Computed values

With r²SCAN, we obtain for regular hafnium-oxygen bond near the interface of amorphous HfO2 on amorphous SiO2 (2.1 Å into the amorphous HfO2 from interface 1, total charge 0, reaction: among the atoms of Hf-O + NH3, a step that breaks Hf-O, Hf-O, Hf-O, Hf-O, Hf-O, Hf-O, Hf-O and N-H and forms Hf-O, Hf-N, Hf-O and O-H) (remark: one path at one site in one model; an end point may not be fully relaxed; not checked against measurements) a formation energy of the initial state from the neutral site and gas-phase NH3 of -0.36 eV and an EFS relative to neutral site + NH3(g) of 2.13 eV.
Calculations on an O vacancy near the interface of SiO2 on Si(001) (model 2) (1.4 Å into the Si from interface 1, total charge 0, reaction: Si-Si + NH3 → Si-NH2 + H-Si) with HISS (remark: one path at one site in one model; the bonds that change differ from those named; may include a change elsewhere in the stack; not checked against measurements) yield a formation energy of the initial state from the neutral site and gas-phase NH3 of 0.02 eV, an energy of the transition state with respect to the neutral site plus free NH3 of 1.42 eV and an EFS relative to neutral site + NH3(g) of 0.47 eV.
Calculations on a regular Si-O bond near the interface of HfO2/SiO2 on Si0.75Ge0.25(001) strained to Si (0.5 Å into the amorphous SiO2 from interface 1, the upper (001) face of Si0.75Ge0.25 against SiO2, total charge 0, reaction: Si-O + NH3 → Si-NH2 + H-O) with HSE (remark: one path at one site in one model; may include a change elsewhere in the stack; not checked against measurements) yield a formation energy of the initial state from the neutral site and gas-phase NH3 of -1.70 eV and an energy of the transition state with respect to the neutral site plus free NH3 of 1.39 eV.
With HISS, we obtain for oxygen vacancy near the a-SiO2/a-InGaZnO4 interface (model 2) (5.4 Å into the amorphous SiO2 from interface 1, total charge 0, reaction: Si-Si + NH3 → Si-NH2 + H-Si) (remark: one path at one site in one model; not checked against measurements) a formation energy of the initial state from the neutral site and gas-phase NH3 of -0.30 eV, an energy of the transition state with respect to the neutral site plus free NH3 of 2.51 eV and an EFS relative to neutral site + NH3(g) of 0.30 eV.
Calculations on regular indium-oxygen bond near the interface of amorphous Al2O3 on amorphous InGaZnO4 (2.0 Å into the amorphous InGaZnO4 from interface 1, total charge 0, reaction: In-O + NH3 → In-NH2 + H-O) with r2SCAN+rVV10 (remark: one path at one site in one model; the bonds that change differ from those named; an end point may not be fully relaxed; not checked against measurements) yield a formation energy of the initial state from the neutral site and gas-phase NH3 of -0.34 eV.
With r²SCAN, we obtain for regular gallium-oxygen bond near the interface of amorphous HfO2 on amorphous InGa3Zn2O8 (2.2 Å into the amorphous InGa3Zn2O8 from interface 1, total charge 0, reaction: Ga-O + NH3 → Ga-NH2 + H-O) (remark: one path at one site in one model; not checked against measurements) a formation energy of the initial state from the neutral site and gas-phase NH3 of 0.30 eV.